Calculated properties

With r2SCAN meta-GGA, we obtain for monoclinic Zr2La2N3 (C2/m) a ΔEf of -1.5 eV atom⁻¹. Calculations on Sc2Mg5In (Amm2) with r2SCAN meta-GGA yield a ΔEf of -0.2 eV atom⁻¹. Calculations on WPd4 (R-3m) with r2SCAN meta-GGA yield a ΔEf of 0.0 eV atom⁻¹. With HSE06 hybrid DFT, we obtain for monoclinic Ti7GaLa24O48 (Cm) a ΔEf of -3.4 eV atom⁻¹. Calculations on Zn3Sb2 (C2/m) with r²SCAN+rVV10 yield a ΔEf of 0.0 eV atom⁻¹. Experimentally, Zn3Sb2 (phase not stated) has a formation enthalpy of -30.5 kJ/mol (298 K). With r2SCAN meta-GGA, we obtain for Th2CoC (Cmcm) a ΔEf of -0.3 eV atom⁻¹. With r2SCAN meta-GGA, we obtain for β-silver orthovanadate a ΔEf of -1.2 eV atom⁻¹. With r2SCAN meta-GGA, we obtain for tetragonal GaIn2Zr (I4/mmm) a ΔEf of -0.4 eV atom⁻¹. Calculations on triclinic MoAl6Lu17O36 (P1) with PBE0 yield a ΔEf of -3.4 eV atom⁻¹. With r2SCAN meta-GGA, we obtain for HfGa2 (I41/amd) a ΔEf of -0.5 eV atom⁻¹. Calculations on Ti2VMo2 (R-3m) with GGA-PBEsol yield a ΔEf of -0.1 eV atom⁻¹. Calculations on tetragonal HgCuTe2 (I-42d) with r2SCAN meta-GGA yield a ΔEf of -0.1 eV atom⁻¹. With r²SCAN+rVV10, we obtain for tetragonal Mg4TeSe2S (P-4m2) a ΔEf of -1.4 eV atom⁻¹. With r2SCAN meta-GGA, we obtain for zircon-type lutetium arsenate a ΔEf of -2.6 eV atom⁻¹. Calculations on tetragonal In2Y (I41/amd) with r2SCAN meta-GGA yield a ΔEf of -0.6 eV atom⁻¹. With r²SCAN+rVV10, we obtain for orthorhombic CdBaS2 (Pnma) a ΔEf of -1.6 eV atom⁻¹. With r2SCAN meta-GGA, we obtain for Zr5Sb3 (P63/mcm) a ΔEf of -0.8 eV atom⁻¹. Calculations on orthorhombic Ti4YN6 (Cmcm) with r2SCAN meta-GGA yield a ΔEf of -1.8 eV atom⁻¹. Calculations on K2Cu5Te5 (Cmcm) with r²SCAN+rVV10 yield a ΔEf of -0.4 eV atom⁻¹. Calculations on Sr2Cu6P5 (I4/mmm) with GGA-PBEsol yield a ΔEf of -0.5 eV atom⁻¹. Calculations on orthorhombic Tm2SrS4 (Pnma) with r2SCAN meta-GGA yield a ΔEf of -2.5 eV atom⁻¹. Calculations on monoclinic V4Mg2O9 (C2/c) with r2SCAN meta-GGA yield a ΔEf of -2.7 eV atom⁻¹. Calculations on triclinic Cu2MnAs2O8 (P-1) with r²SCAN+U yield a ΔEf of -1.4 eV atom⁻¹. Calculations on Sr24Sb8(BSeO2)(BO3)7 (Amm2) with r²SCANh yield a ΔEf of -2.5 eV atom⁻¹. With r²SCAN+rVV10, we obtain for monoclinic Zr3Ba2S8 (C2/m) a ΔEf of -1.9 eV atom⁻¹. Calculations on orthorhombic CrBaF5 (P212121) with r²SCANh yield a ΔEf of -3.7 eV atom⁻¹. With r2SCAN meta-GGA, we obtain for MoSi2-type Pd2Hf a ΔEf of -0.8 eV atom⁻¹. With HSE06 hybrid DFT, we obtain for orthorhombic BeBa2P2 (Ibam) a ΔEf of -1.0 eV atom⁻¹. Calculations on monoclinic Cu3O4BF (P21/c) with r2SCAN meta-GGA yield a ΔEf of -1.4 eV atom⁻¹. With HSE06 hybrid DFT, we obtain for pyrophanite (manganese(II) titanate) (R-3) a ΔEf of -2.8 eV atom⁻¹. In experiments on MnTiO3 (R-3), the formation enthalpy is -1358.6 kJ/mol (pyrophanite, 298.15 K). Calculations on tetragonal RuY2 (I4/mcm) with r2SCAN meta-GGA yield a ΔEf of -0.3 eV atom⁻¹. Calculations on orthorhombic CaB2C6 (Amm2) with r2SCAN meta-GGA yield a ΔEf of -0.2 eV atom⁻¹.